Simulation summary

When the barium calcium phosphide Ba2CaP2 in Cmcm, #63 is calculated with r2SCAN+rVV10, the net moment is 0.00 μB/atom.